Computed values

Task: estimate the HSE06 on r2SCAN geometries result for an O atom (neighbours In at 2.05 Å (which has 4 O), In at 2.10 Å (5 O), In at 2.14 Å (3 O); 2.82 Å from the defect) at an O vacancy holding one H (charge 0; as H on metal; the missing O was bonded to 2 In and 1 Ga; nearest metals Ga at 1.8 Å, In at 2.3 Å, Zn at 2.9 Å, In at 3.0 Å and Ga at 3.1 Å) in low-density amorphous InGaZnO4 (4.75 g/cm³) (remark: a learned potential made the glass; this form is never the stable one in HSE06).
Answer: atomic s spin population ρs in the PAW sphere 0.013 electrons and p-electron spin moment of the atom within its PAW sphere 0.067 electrons